Simulation summary

Crystal  Space group  Case  Functional  Calculated E_gap [eV]
TiSe₃  Cmcm  +2.4% equibiaxial strain in (010), other strain components zero  r2SCAN+D3(BJ)  0.15